Calculated properties

BFe₂Rh₆ [Fm3̄m] by PET-OMat-S (machine-learned potential) → longitudinal wave velocity of the polycrystalline aggregate 5.817 km s⁻¹, shear sound speed (polycrystalline) 2.767 km s⁻¹, Debye temperature from elastic constants 392.4 K
CuPb₂ [Fm3̄m] by PET-OMat-S (machine-learned potential) → longitudinal wave velocity of the polycrystalline aggregate 2.344 km s⁻¹, shear sound speed (polycrystalline) 1.061 km s⁻¹, Debye temperature from elastic constants 120.3 K
CoCu₂Ni [R3m] by PBEsol → longitudinal wave velocity of the polycrystalline aggregate 5.694 km s⁻¹, shear sound speed (polycrystalline) 2.952 km s⁻¹, Debye temperature from elastic constants 444.5 K
GdPd₂Si₂ [Fmmm] by r2SCAN → longitudinal wave velocity of the polycrystalline aggregate 5.156 km s⁻¹, shear sound speed (polycrystalline) 2.706 km s⁻¹, Debye temperature from elastic constants 349.3 K
Hf₂Mo₉Ti [Immm] by PBEsol → longitudinal wave velocity of the polycrystalline aggregate 5.608 km s⁻¹, shear sound speed (polycrystalline) 2.854 km s⁻¹, Debye temperature from elastic constants 377.8 K
half-Heusler AsHfRh by PET-OMat-S+D3(BJ) (machine-learned potential) → longitudinal wave velocity of the polycrystalline aggregate 4.743 km s⁻¹, shear sound speed (polycrystalline) 2.338 km s⁻¹, Debye temperature from elastic constants 297.4 K
normal spinel magnesium aluminate by PBEsol → longitudinal wave velocity of the polycrystalline aggregate 9.543 km s⁻¹, shear sound speed (polycrystalline) 5.266 km s⁻¹, Debye temperature from elastic constants 824.6 K; vs experiment: longitudinal speed of sound = 9.956 km/s (spinel, single crystal, 298 K, natural ordered spinel, isotropic average from single-crystal elastic constants, resonant ultrasound), transverse speed of sound = 5.66 km/s (spinel), Debye temperature = 862 K (300 K, from elastic constants)
Al₉NiPt₅ [R3] by PBEsol → longitudinal wave velocity of the polycrystalline aggregate 5.434 km s⁻¹, shear sound speed (polycrystalline) 2.982 km s⁻¹, Debye temperature from elastic constants 396.8 K
VMoB2 [Pmc21] by HSE06 → longitudinal wave velocity of the polycrystalline aggregate 9.252 km s⁻¹, shear sound speed (polycrystalline) 5.584 km s⁻¹, Debye temperature from elastic constants 867.1 K
GeMo₂Si₇V₂ [Cm] by PBEsol → longitudinal wave velocity of the polycrystalline aggregate 8.247 km s⁻¹, shear sound speed (polycrystalline) 5.113 km s⁻¹, Debye temperature from elastic constants 711.8 K
zinc-blende beryllium telluride by MACE-MPA-0 (machine-learned potential) → longitudinal wave velocity of the polycrystalline aggregate 4.871 km s⁻¹, shear sound speed (polycrystalline) 2.780 km s⁻¹, Debye temperature from elastic constants 322.6 K
K4Si2As3P [Cm] by PBEsol → longitudinal wave velocity of the polycrystalline aggregate 3.794 km s⁻¹, shear sound speed (polycrystalline) 2.055 km s⁻¹, Debye temperature from elastic constants 224.0 K